First-principles data

crystal & system & theory & remark & result \\
\hline
silicon (110) passivated with hydrogen except at the sites involved & reaction Si(SiH3)4(g) → Si(SiH3)3* + SiH3* (dissociative adsorption) at two bonded surface atoms (bare Si and bare Si), 1.25 nm² supercell & rev-vdW-DF2//r²SCAN+rVV10 & not checked against measurements & reactant adsorption energy (negative if bound) -0.74 eV; energy of reaction from isolated reactants to product -2.22 eV \\
bare Ge(100), with buckled dimers (p(2×2)) & reaction H2O → OH* + H* (dissociative adsorption), 1.28 nm² cell & r²SCAN+rVV10 & not checked against measurements & adsorption energy before reaction (negative if bound) -0.65 eV; energy of the product relative to the separated reactants -1.09 eV; E(product, best site found) − E(separated reactants) -1.29 eV \\
amorphous SiO2 with 4.1 F per nm² & etch step (*O)3SiF + HCl(g) → (*O)2SiClF + *OH (HCl breaking the Si-O back bond), at the Si that starts bonded to F at 1.56, O at 1.61, O at 1.62 and O at 1.64 Å, whose 1.64 Å bond breaks, 1.45 nm² cell & HSE06-D3(BJ)//r²SCAN+rVV10 with a CCSD(T) cluster correction & not checked against measurements; one patch of a glass that a learned potential made; one site of one small amorphous model; the surface is metastable, as it has a lower form & reactant adsorption energy (negative if bound) -0.30 eV; E(product) − E(separated reactants) -0.60 eV \\
β-Si3N4(0001) with NH2 at 6.0 × 10¹⁴ cm⁻² and NH at 6.0 × 10¹⁴ cm⁻² & reaction Si-N-H* + Si2Cl6 → Si-N-Si(SiCl3)Cl2* + HCl (next cycle's ligand exchange; following N-H* + SiCl4 → N-SiCl3* + HCl and then N-SiCl3* + NH3 → N-SiCl2(NH2)* + HCl and then N-SiCl2(NH2)* + NH3 → N-SiCl(NH2)2* + HCl and then N-SiCl(NH2)2* + NH3 → N-Si(NH2)3* + HCl; the grafted Si is bonded to one NH of the surface; SiCl3 = trichlorosilyl), 1.50 nm² supercell & HSE06-D3(BJ)//r²SCAN+rVV10 with a CCSD(T) cluster correction & not checked against measurements & reactant adsorption energy (negative if bound) -1.05 eV; reaction energy from separated reactants to separated products -0.52 eV; reaction energy ΔE from non-interacting reactants to adsorbed products, desorption not included -0.84 eV; ΔE for desorption of the volatile product 0.32 eV \\